SbSeO [No. 5] / MACE-MPA-0+D3(BJ) (machine-learned potential) (remark: doubtful: it relaxed to a cell whose proportions differ from the given one's by over 8%) / lowest zone-centre optic mode frequency (negative when imaginary): 37.13 cm-1
BaRhPd$_{2}$Ga$_{4}$ [No. 166] / MACE-MPA-0 (machine-learned potential) / lowest zone-centre optic mode frequency (negative when imaginary): 59.43 cm-1
V$_{5}$Sn [No. 65] / GGA-PBEsol / lowest zone-centre optic mode frequency (negative when imaginary): 126.2 cm-1
YIr3 [C2/m] / GGA-PBEsol / lowest zone-centre optic mode frequency (negative when imaginary): 31.68 cm-1
BaMnAs$_{2}$O$_{8}$ [No. 12] / PET-OMat-S (machine-learned potential) (remark: not the ground state) / lowest zone-centre optic mode frequency (negative when imaginary): 54.65 cm-1
CsMgTlCl$_{6}$ [No. 149] / GGA-PBEsol / lowest zone-centre optic mode frequency (negative when imaginary): 44.97 cm-1
Hf$_{3}$Mn$_{2}$Pd [No. 123] / GGA-PBEsol / lowest zone-centre optic mode frequency (negative when imaginary): 56.86 cm-1
Rb$_{2}$HOCl [No. 11] / GGA-PBEsol / lowest zone-centre optic mode frequency (negative when imaginary): 38.83 cm-1 / average high-frequency dielectric constant: 2.497 / isotropically averaged refractive index n(λ → ∞): 1.580
HfVO$_{4}$ [No. 47] / MACE-MPA-0 (machine-learned potential) / lowest zone-centre optic mode frequency (negative when imaginary): -247.2 cm-1
V$_{2}$Pt$_{3}$Pd [No. 65] / MACE-MPA-0 (machine-learned potential) / lowest zone-centre optic mode frequency (negative when imaginary): 83.81 cm-1
VCr5 [Cmmm] / MACE-MPA-0 (machine-learned potential) / lowest zone-centre optic mode frequency (negative when imaginary): 176.5 cm-1
Ir5RhAl6 [Cmmm] / GGA-PBEsol / lowest zone-centre optic mode frequency (negative when imaginary): 110.7 cm-1
LaHS2 [P21/m] / GGA-PBEsol / lowest zone-centre optic mode frequency (negative when imaginary): -146.2 cm-1
FeCo$_{8}$ [No. 139] / GGA-PBEsol / lowest zone-centre optic mode frequency (negative when imaginary): 172.4 cm-1
Rh$_{4}$Cu [No. 166] / GGA-PBEsol / lowest zone-centre optic mode frequency (negative when imaginary): 78.75 cm-1
LaNi$_{2}$BiAs [No. 129] / SevenNet-l3i5 (machine-learned potential) / lowest zone-centre optic mode frequency (negative when imaginary): -26.92 cm-1
RhCoCu2Al6 [P3m1] / GGA-PBEsol / lowest zone-centre optic mode frequency (negative when imaginary): 92.31 cm-1
CaScHf$_{2}$N$_{4}$ [No. 74] / GGA-PBEsol / lowest zone-centre optic mode frequency (negative when imaginary): 120.2 cm-1
NaBeP [No. 129] / PET-OMat-S (machine-learned potential) / lowest zone-centre optic mode frequency (negative when imaginary): 149.3 cm-1
Cs2BeO2 [C2/m] / MACE-MPA-0 (machine-learned potential) / lowest zone-centre optic mode frequency (negative when imaginary): 52.11 cm-1
La$_{8}$Ag$_{2}$Al [No. 12] / PET-OMAD-S (machine-learned potential) / lowest zone-centre optic mode frequency (negative when imaginary): 17.60 cm-1
Fe$_{2}$Ga$_{3}$ [No. 164] / MACE-MPA-0 (machine-learned potential) / lowest zone-centre optic mode frequency (negative when imaginary): 95.24 cm-1
BaIr$_{2}$GaSn [No. 129] / GGA-PBEsol / lowest zone-centre optic mode frequency (negative when imaginary): 49.97 cm-1
Ba$_{3}$Al$_{4}$ [No. 71] / GGA-PBEsol / lowest zone-centre optic mode frequency (negative when imaginary): 40.16 cm-1